Q: What does HSE06+D3 give for rhombohedral AsTeI (R3m)?
A: The theoretical band gap is 1.34 eV.

Task: estimate the HSE06+D3 result for rhombohedral Bi₄Se₃ (R3̄m).
Answer: theoretical band gap 0.00 eV

Q: What does HSE06 hybrid DFT give for CsRbHgGe (Ama2)?
A: The theoretical band gap is 0.79 eV.

Q: What does r2SCAN+U give for monoclinic MoO₃ (Cc)?
A: The theoretical band gap is 2.74 eV.
Experiment gives MoO3 (α, orthorhombic) a band gap of 3.0 eV (bulk, approximate value).

Task: estimate the HSE06 hybrid DFT result for tetragonal NbF₄ (I4/mmm).
Answer: theoretical band gap 2.55 eV

Task: estimate the HSE06 hybrid DFT result for Cs4Mg3Cl2F8 (Cmce).
Answer: theoretical band gap 6.97 eV

Task: estimate the HSE06 hybrid DFT result for TlF-I (P4/nmm).
Answer: theoretical band gap 3.83 eV

Task: estimate the DD-r2SCANH with spin-orbit coupling result for triclinic TaSbO₅ (P1̄).
Answer: theoretical band gap 5.32 eV